[PBEsol] CsCaBrCl2 (P4/mmm) (remark: doubtful: it includes the strain energy of another functional's geometry): energy of mixing from CsCaBr3 and CsCaCl3 in the Pm-3m structure = 2.593 meV/atom